1. BrHHfSe (R3m): BEEF-vdW (remark: doubtful: it includes the strain energy of another functional's geometry) ΔHf -1.11 eV/atom
2. AgInSTe (I2_12_12_1): LDA (remark: doubtful: it includes the strain energy of another functional's geometry) ΔHf -0.30 eV/atom
3. ordered Cd0.5Zn0.5S (P-4m2): r²SCAN+SOC (remark: doubtful: it includes the strain energy of another functional's geometry) ΔHf -0.89 eV/atom
4. ZnNbF6 (P312): SevenNet-0 (machine-learned potential) ΔHf -2.61 eV/atom
5. ScInGaAlAs4 (Pm): PBEsol ΔHf -0.39 eV/atom
6. MgInVCl6 (P312): r²SCAN+rVV10 ΔHf -1.70 eV/atom
7. CsRb3TeSSe4 (Cm): PBEsol ΔHf -0.81 eV/atom
8. GeNbPt (Pnma): HSE06 (remark: doubtful: it includes the strain energy of another functional's geometry) ΔHf -0.69 eV/atom
9. Ag2RhZn5 (I4/mmm): N12 (remark: doubtful: it includes the strain energy of another functional's geometry) ΔHf -0.19 eV/atom
10. CeGa2LuO6 (R32): PBEsol ΔHf -2.66 eV/atom
11. Ti2Pd2Sn (R-3m): PBEsol ΔHf -0.56 eV/atom
12. HfO6SnZn2 (P2_1/c): r2SCAN ΔHf -2.32 eV/atom
13. Nb2Ru (I4/mmm): HSE06 (remark: doubtful: it includes the strain energy of another functional's geometry) ΔHf -0.31 eV/atom
14. As5P (Aem2), two-dimensional crystal, thickness 1 layer: r²SCAN+D3(BJ) (remark: doubtful: it includes the strain energy of another functional's geometry) ΔHf 0.16 eV/atom
15. Al3Mg2Ni (P6_3/mmc): PBEsol ΔHf -0.24 eV/atom
16. Au2CaMg (P4/mmm): r2SCAN ΔHf -0.71 eV/atom